Calculated properties

hexagonal Ti [No. 194], Pd substituting for Ti at the unstable stacking fault for 1/3[-12-10] slip on (10-10) by DFT (r2SCAN) (remark: this method probably overstates the magnetism) => dNN(Pd), site closest to fault plane 2.514 Å, dNN(Pd) far from the fault 2.835 Å